crystal	space group	case	theory	remark	result
Mo3Al	Pm-3n	0.2 at.% excess Mo	RPBE + transition-state theory with r²SCAN vibrations	the same calculation in r2SCAN missed its lab check on diffusion in compounds; a lower path may exist	Arrhenius activation energy of the mass-transport diffusion coefficient of complete formula units (not a tracer coefficient) at 300 °C 5.55 eV; common logarithm of the net-transport formula-unit diffusivity (not a tracer diffusivity) in cm²/s at 100 °C -75.1; common logarithm of the net-transport formula-unit diffusivity (not a tracer diffusivity) in cm²/s at 300 °C -49.3; common logarithm of the net-transport formula-unit diffusivity (not a tracer diffusivity) in cm²/s at 400 °C -42.0
gaseous Pd(hfac)	-	name: (hexafluoroacetylacetonato)palladium	ωB97M-V//ωB97X-D3(BJ)	not checked against measurements; spin-contaminated	IP_vert 9.36 eV
O-site N dopant in a-InGaZnO4	-	Fermi level at the conduction band edge, reference states ½N2 and ½O2, oxygen site with original nearest neighbors Zn (1.97 Å) and In (2.06, 2.20, 2.21 Å)	r²SCAN	a learned potential made the glass; not checked against measurements, and a related check on crystals missed; one site in one model; the holes would rather be in the valence band	energy required to form the defect in charge state +1 6.42 eV
freestanding 2H-phase WSe2 monolayer with one Se atom replaced by W under 2% in-plane biaxial tension	-	-	r²SCAN+rVV10+SOC	such values missed their lab check	(2+/+) level relative to the valence band maximum -0.76 eV; (2+/+) level's depth below the conduction band minimum 1.93 eV; ε(+2/+1) vs. vacuum -5.93 eV; (+/0) level relative to the valence band maximum 0.14 eV; (+/0) level's depth below the conduction band minimum 1.02 eV; ε(+1/0) vs. vacuum -5.02 eV
boron substituted for silicon at the (114)[1-10] symmetrical tilt grain boundary in C11b-structured WSi2	-	Si-site substitution in the boundary plane, coverage one solute per 0.82 nm²	r²SCAN	not checked against measurements; the solute relaxes over 1 Å off that site	segregation energy relative to a substitutional site in bulk WSi2 (negative = favorable segregation) -1.08 eV
first intermediate in the aqueous cleavage of the B-O bond of B(OH)2-OSi(OH)3 (a cluster model of borosilicate glass) by water (helped by F⁻)	-	3 further explicit waters, etchant at 1 mol/L, associative path; at this point: adduct	B3LYP-D4/C-PCM	-	B–O(leaving group) distance 1.467 Å
bare Ru(0001)	-	reaction Ru(dmbd)(CO)3 → C9H9O3Ru* + H* (by C-H scission; Ru(dmbd)(CO)3 = tricarbonyl(2,3-dimethylbutadiene)ruthenium) at a full inhibitor layer of butanethiol (bound by BuSH → C4H9S* + ½ H2; 5.7 per nm²), less one molecule per cell,, 1.57 nm² cell, gas at 10 Pa	transition-state theory on r²SCAN+rVV10	not checked against measurements; a higher saddle may lie on the way; with estimated vibrations	log10 of the prefactor of the reaction from the adsorbed state in s⁻¹ at 250 °C 11.7
C-doped InAs (F-43m, 6.25% of As sites substituted, 1.1×10²¹ cm⁻³)	-	neutral dopant repeated periodically, cell clamped at the dopant-free r2SCAN+rVV10 lattice, SO coupling ignored	TASK on r²SCAN geometries	the same calculation in HSE06 missed its lab check	Burstein–Moss shift ΔEBM (undoped host, rigid bands, same hole concentration) 0.574 eV; rigid-band m*_opt of the dopant-free host at matched hole concentration 0.484 m₀; ħω_p (unscreened, undoped host in the RBA, equal hole density) 1.78 eV